Calculations on La<sub>12</sub>Mo<sub>11</sub>O<sub>36</sub> (P-1) with r²SCAN+U yield a D<sub>calc</sub> of 6.81 g cm⁻³.
With r²SCAN, we obtain for NiPt<sub>3</sub>Si<sub>4</sub> (Pmn2<sub>1</sub>) a D<sub>calc</sub> of 10.93 g cm⁻³, an energy above the convex hull of competing phases of 6 meV/atom and a DOS at the Fermi level of 0.24 per eV per atom.
With r²SCAN, we obtain for InRe<sub>3</sub>N<sub>6</sub> (P6<sub>3</sub>/mcm) a D<sub>calc</sub> of 10.65 g cm⁻³ and a cohesive energy of the solid of 5.53 eV atom⁻¹.
Calculations on CsAl2Ti2F15 (R-3c) with r²SCAN yield a D<sub>calc</sub> of 3.28 g cm⁻³, an energy above the convex hull of competing phases of 20 meV/atom and a cohesive energy of the solid of 5.23 eV atom⁻¹.
Calculations on Ba3PbZrS6 (R-3c) with r²SCAN yield a D<sub>calc</sub> of 4.86 g cm⁻³, an energy above the convex hull of competing phases of -24 meV/atom and a cohesive energy of the solid of 4.95 eV atom⁻¹.
Measurements on Ba2YCu3O6 (P4/mmm) find a density of 6.19 g/cm³ (tetragonal oxygen-defect perovskite, single crystal, X-ray density from cell, single-crystal X-ray diffraction). Calculations on tetragonal Ba<sub>2</sub>YCu<sub>3</sub>O<sub>6</sub> with r²SCAN+U yield a D<sub>calc</sub> of 6.12 g cm⁻³ and an energy above the convex hull of competing phases of -10 meV/atom.
With r²SCAN, we obtain for Ba<sub>4</sub>Sn<sub>3</sub>O<sub>10</sub> (C2/c) a D<sub>calc</sub> of 5.52 g cm⁻³ and a cohesive energy of the solid of 5.03 eV atom⁻¹.
Calculations on Ti8SnGe7Sb4Te4 (Cmm2) with r²SCAN yield a D<sub>calc</sub> of 7.13 g cm⁻³, a cohesive energy of the solid of 4.13 eV atom⁻¹ and a DOS at the Fermi level of 0.288 per eV per atom.